[PBEsol] cubic Ni₃AuN [No. 221], (310) face: work function = 4.97 eV
[r2SCAN+rVV10] YGa3Te6 [P-31c], (3-1-21) surface: surface energy = 0.32 J/m2
[r2SCAN] cubic Mg₂NiHg [No. 225], (110) face (remark: on (110), nearest to Ni): barrier to splitting gaseous H2 in r2SCAN = 0.09 eV, transition-state energy for splitting H2 in r2SCAN = 0.09 eV
[r2SCAN] tetragonal PdIr₂O₆ [No. 136], (103) face: work function = 5.79 eV
[r2SCAN] tetragonal Zr₂Si₂AsTe [No. 99]: formation energy = -0.84 eV/atom
[r2SCAN] CuGa3TeS4 [P1]: volume = 22.1 Å³/atom
[r2SCAN] trigonal KBa₂Pt₈ [No. 156], (101̄1) face: surface energy = 1.11 J/m2
[r2SCAN+rVV10] monoclinic KNaGa₂Ti₄O₁₂ [No. 11]: volume = 12.4 Å³/atom
[r2SCAN] triclinic Pb₁₅RhS₃₂ [No. 1], (11̄1) face: surface energy = 0.31 J/m2
[r2SCAN] orthorhombic ZrFeCo [No. 74], (101) face: surface energy = 2.42 J/m2
[HSE06] YRhMoO6 [P21/c]: theoretical band gap = 2.10 eV
[LDA against the same mixture relaxed again] rhombohedral MgZr₂Nb₂Al₅ [No. 166], compare: mixture: energy in LDA above the mixture of its competing phases = 55 meV per atom
[r2SCAN] triclinic Ni₅Ta₃O₁₂ [No. 1] (remark: the magnetic order is undecided): net magnetic moment = 0.15 μB/atom
[PBEsol] cubic NiRhAl₂ [No. 225]: net magnetic moment = 0.00 μB/atom
[LDA] ZrNi4Sb2 [P42/mnm]: volume = 14.6 Å³/atom
[r2SCAN] orthorhombic V₄Mo₃Tc [No. 47], (211) face: surface energy = 2.94 J/m2